{"formula": "TiSiO4", "sg": "#216", "case": "on the lattice of SnSiO4", "xc": "LDA", "VRH shear modulus G [GPa]": 31.04, "VRH-averaged elastic modulus E [GPa]": 83.56, "elastic stiffness constant C11 [GPa]": 119.5, "elastic stiffness constant C12 [GPa]": 75.70, "elastic stiffness constant C44 [GPa]": 39.25}
{"formula": "PI3", "sg": "R-3", "case": "at 2 GPa", "xc": "GLLB-SC", "hole effective mass (harmonic mean over directions) [m_0]": 1.515}
{"formula": "InPdY2Si4", "sg": "#123", "xc": "PBEsol", "density of states N(E) averaged over approximately EF ± 0.2 eV [states/eV per atom]": 0.460}
{"formula": "ordered Ga0.5Al1.5O3", "sg": "#146", "xc": "LDA", "remark": "doubtful: it includes the strain energy of another functional's geometry", "ΔHf [eV/atom]": -3.11}
{"formula": "cubic PbCsBr3", "case": "at 4.5 GPa", "xc": "GW (G₀W₀@PBE)", "calculated Eg (direct) [eV]": 1.579}
{"formula": "FeSc5N6", "sg": "#164", "xc": "PBE", "remark": "doubtful", "atomic volume [A^3/atom]": 10.8}
{"formula": "Ti3LaBa2O8", "sg": "#123", "xc": "PW91", "ΔHf [eV/atom]": -3.19}
{"formula": "Ge2BiGaSe5", "sg": "#156", "xc": "r²SCAN+rVV10", "atomic volume [A^3/atom]": 24.3}
{"formula": "AlPN2", "case": "2D sheet, -0.8% biaxial strain in its plane", "xc": "PBE", "mean distance to the closest neighbouring atom [Å]": 1.716, "thickness d from the bottommost to the topmost atom [Å]": 3.636, "minimum first-shell distance around P [Å]": 1.641, "first-shell P bond distance (max.) [Å]": 1.765}
{"formula": "CuPt-ordered InP0.5As0.5", "xc": "SevenNet-l3i5 (machine-learned potential)", "atomic volume [A^3/atom]": 28.0}
{"formula": "Ga6N5P", "sg": "Cm", "case": "+2% biaxial strain in the (001) plane", "xc": "PBE", "strain-induced change in total energy [meV atom⁻¹]": 8.616, "average in-plane normal stress (+ tensile, − compressive) [GPa]": 5.210}
{"formula": "willemite-II Si3N4", "case": "-1% biaxial strain in the (001) plane", "xc": "PBEsol", "strain-induced change in total energy [meV atom⁻¹]": 2.108, "average in-plane normal stress (+ tensile, − compressive) [GPa]": -3.499}
{"formula": "BaSrHfTiO6", "sg": "Cm", "case": "+2% uniaxial strain along [001]", "xc": "r2SCAN", "lattice parameter a [Å]": 9.939, "unit-cell edge length b [Å]": 5.688, "unit-cell parameter c [Å]": 5.834, "D_calc [g/cm³]": 6.805, "mean distance to the closest neighbouring atom [Å]": 2.154, "minimum first-shell distance around Ba [Å]": 2.826}
{"formula": "WTiO5", "sg": "#38", "case": "+3.6% biaxial strain in the (001) plane, other dimensions held", "xc": "PBEsol", "calculated band gap Eg [eV]": 0.00}
{"formula": "Hf2Al3C2N3", "sg": "#44", "xc": "r2SCAN", "remark": "doubtful", "hole effective mass (harmonic mean over directions) [m_0]": 0.449}
{"formula": "ordered Mg0.2Zn0.8S", "sg": "#160", "case": "+3% biaxial strain in the (0001) plane, other dimensions held", "xc": "r2SCAN", "strain-induced change in total energy [meV atom⁻¹]": 18.64, "average in-plane normal stress (+ tensile, − compressive) [GPa]": 4.620}
{"formula": "Ag2PtH2", "sg": "#71", "xc": "PET-MAD-S 1.6 (machine-learned potential)", "ΔHf [eV/atom]": 0.08}
{"formula": "ordered W0.5Mo0.5N", "sg": "#25", "case": "-0.75% uniaxial strain along [010]", "xc": "SevenNet-l3i5 (machine-learned potential)", "strain-induced change in total energy [meV atom⁻¹]": 0.760, "σ (uniaxial, tension positive) [GPa]": -3.135}
{"formula": "chalcopyrite SnCdAs2", "xc": "PET-OMat-S (machine-learned potential)", "bulk elastic modulus [GPa]": 42}
{"formula": "Nb2SrBa3O9", "sg": "#194", "case": "at 6 GPa", "xc": "HSE06@PBE", "calculated Eg (direct) [eV]": 5.224}
{"formula": "ordered CdS0.75Se0.25", "sg": "#8", "case": "-3% biaxial strain in the (001) plane", "xc": "PBE", "first-shell S bond distance (max.) [Å]": 2.579, "out-of-plane strain ε⊥ for the (001) orientation [%]": 3.368}
{"formula": "GeSb2Se2Te2", "sg": "Imm2", "xc": "PBE", "atomic volume [A^3/atom]": 31.2}
{"formula": "TiMoSe2Te2", "sg": "P3m1", "xc": "PBE+D3(BJ)", "calculated band gap Eg [eV]": 0.00}
{"formula": "Ag2Au", "sg": "#139", "xc": "PBEsol", "D_calc [g/cm³]": 13.56, "mean distance to the closest neighbouring atom [Å]": 2.806, "lattice parameter a [Å]": 3.367, "unit-cell parameter c [Å]": 8.916, "average distance from the Ag site to its 14 nearest neighbors [Å]": 2.990}
{"formula": "ordered InTe0.5Se0.5", "case": "2D sheet", "xc": "PW91", "lowest zone-center optical phonon frequency (negative if imaginary) [cm^-1]": 37.15}
{"formula": "TlLuAsCl", "case": "2D sheet", "xc": "PBE0@PBE", "calculated Eg (direct) [eV]": 4.002}
{"formula": "Nb2CoCuSn2", "sg": "P3m1", "case": "+4.5% uniaxial strain along [1-100], other dimensions held", "xc": "RPBE", "density of states N(E) averaged over approximately EF ± 0.2 eV [states/eV per atom]": 0.846}
{"formula": "Heusler FeCo2In", "sg": "Fm-3m", "case": "at 6 GPa", "xc": "PBE", "calculated band gap Eg [eV]": 0.00}
{"formula": "ordered PbS0.5Se0.5", "sg": "#123", "case": "+1% uniaxial strain along [001]", "xc": "TPSS", "atomic volume [A^3/atom]": 28.3}
{"formula": "ordered Ta0.5Nb0.5Ru", "sg": "#123", "xc": "PBE", "lattice parameter a [Å]": 3.065, "unit-cell parameter c [Å]": 6.855, "D_calc [g/cm³]": 12.28, "mean distance to the closest neighbouring atom [Å]": 2.725, "minimum first-shell distance around Nb [Å]": 2.844, "first-shell Nb bond distance (max.) [Å]": 3.065}
{"formula": "Bi2LaLi3", "sg": "#164", "case": "-2% biaxial strain in the (0001) plane", "xc": "r²SCAN+D3(BJ)-ATM", "remark": "without LO-TO splitting", "highest Γ-point phonon frequency [cm^-1]": 381}
{"formula": "ordered Ga1.5Al0.5O3", "sg": "#8", "case": "-2% uniaxial strain along [001]", "xc": "PBEsol", "strain-induced change in total energy [meV atom⁻¹]": 3.110, "σ (uniaxial, tension positive) [GPa]": -4.655}